## Hf2WTe2 in I4/mmm
r2SCAN+rVV10 results
volume: 23 Å³ per atom

## BiOSe in I4/mmm, tetragonal
r2SCAN+D4 results
density: 8.24 g/cm³
energy above competing phases: 42 meV/atom

## Lu16O23 in P1, triclinic, (11-1) slab
r2SCAN meta-GGA results
surface energy: 1.1 J/m²

## La3Ge2Si in Cmcm
r2SCAN meta-GGA results
remark: the magnetic order is undecided
net magnetic moment: 0.0 μB per atom

## CuSi2P3 in Cmc21
the study of doping limits (r2SCAN, against HSE06's band edges) results
p-type doping limit above the valence-band top: -0.36 eV
n-type doping limit below the conduction-band bottom: -0.07 eV

## Zr2WC3 in P63/mmc
r2SCAN meta-GGA results
net magnetic moment: 0.0 μB per atom

## Mg3YSrLiN4 in Pc, monoclinic
r2SCAN meta-GGA results
volume: 13 Å³ per atom

## TaNi5Te2 in I4/mmm
r2SCAN+D4 results
volume: 16 Å³ per atom

## CsNi12CuZn9As2 in P4/mmm
GGA-PBEsol results
volume: 13 Å³ per atom

## gallium orthovanadate in I-43d, cubic
r2SCAN meta-GGA results
mean surface energy of the equilibrium shape: 0.65 J/m²
share of the equilibrium shape on its main form of face: 100 %
flatness of the equilibrium shape: 1
elongation of the equilibrium shape: 1
sphericity of the equilibrium shape: 0.90
formation energy of a 5 nm particle: -2.192 eV per atom

## ZnLi6GeSi2Te2Se8 in C2, monoclinic, start: r²SCAN
GW (G₀W₀@r2SCAN) results
calculated band gap: 3.3 eV

## CsNdS2 in P63/mmc
r2SCAN meta-GGA results
volume: 31 Å³ per atom

## 2H-VTe2 in P63/mmc
r2SCAN+rVV10 results
shear modulus: 20 GPa
Young's modulus: 50 GPa

## Sn2AlTi9CsSb4 in P-6m2, hexagonal
r2SCAN+rVV10 results
remark: the magnetic order is undecided
largest atomic moment: 0.48 μB
magnetisation: 0.01 T
size of the spin polarisation at Fermi level: 17 %

## Hf2SrN3 in C2/m, monoclinic
r2SCAN meta-GGA results
shear modulus: 137 GPa
Young's modulus: 332 GPa

## Al3CoTi2 in P-4m2, tetragonal
r2SCAN meta-GGA results
remark: the magnetic order is undecided
largest atomic moment: 1.25 μB
magnetisation: 0.00 T
size of the spin polarisation at Fermi level: 0.00 %
lead of parallel spins over the best other order: -3 meV per magnetic atom

## chalcopyrite silver aluminum disulfide, P_S
the study of a defect (r2SCAN, against HSE06's band edges) results
defect's formation energy in mid-gap, under the growth that favours it: 1.15 eV

## HfSn2O4 in P42/mbc
HSE06 hybrid DFT results
calculated least direct gap: 2.71 eV
calculated band gap with spin-orbit coupling: 2.70 eV
density: 6.57 g/cm³
energy above competing phases: 76 meV/atom

## AgCa3Si3 in Imm2, orthorhombic, (001) slab
r2SCAN meta-GGA results
remark: on the second side of (001), N next to Ca, H to Ca and Si
barrier to splitting adsorbed NH3 in r2SCAN: 0.73 eV
barrier to splitting gaseous NH3 in r2SCAN: 0.01 eV
energy of NH3's fragments side by side in r2SCAN: -0.96 eV
transition-state energy for splitting NH3 in r2SCAN: 0.01 eV

## TiTa5Re10N24 in P-1
r2SCAN meta-GGA results
formation energy: -0.5 eV per atom

## MoSnO4 in P213, cubic
HSE06 hybrid DFT results
calculated least direct gap: 3.96 eV
calculated band gap with spin-orbit coupling: 3.92 eV

## Pd6Ge2Te in P-62m, hexagonal
r2SCAN+rVV10 results
density: 10.57 g/cm³
energy above competing phases: 35 meV/atom
cohesive energy: 4.59 eV/atom
states at Fermi level: 0.43 per eV per atom

## AsTe2 in C2/m, monoclinic
r2SCAN+D4 results
density: 6.00 g/cm³
energy above competing phases: 71 meV/atom
states at Fermi level: 0.18 per eV per atom

## Ga2BaTe4 in I422, tetragonal
HSE06 hybrid DFT results
net magnetic moment: 0.0 μB per atom

## Ba3Zr2O7 in I4/mmm
r2SCAN meta-GGA results
density: 6.08 g/cm³
energy above competing phases: -1 meV/atom
cohesive energy: 6.59 eV/atom

## Cu4MnTh in F-43m, cubic
r2SCAN meta-GGA results
shear modulus: 45 GPa
Young's modulus: 120 GPa

## W4Sn4O17 in P1, triclinic
r2SCAN+U results
volume: 13 Å³ per atom

## Zr2RbO2N in P63/mmc, hexagonal, (0001) slab
r2SCAN meta-GGA results
work function: 2.6 eV

## BiSn8In15Zn7MnSb32 in P1, triclinic
r2SCAN+rVV10 results
remark: the magnetic order is undecided
largest atomic moment: 4.27 μB
magnetisation: 0.00 T
size of the spin polarisation at Fermi level: 0.00 %
lead of parallel spins over the best other order: -3 meV per magnetic atom

## WTl2O6 in P-1, triclinic
HSE06 hybrid DFT results
volume: 13 Å³ per atom

## Cd3Pt5Mn2 in P4/mmm, tetragonal
r2SCAN meta-GGA results
largest atomic moment: 4.02 μB
magnetisation: 0.00 T
size of the spin polarisation at Fermi level: 0.00 %
lead of parallel spins over the best other order: -118 meV per magnetic atom

## RhScNa2Si4O12 in P2/c, monoclinic
r2SCAN meta-GGA results
formation energy: -2.8 eV per atom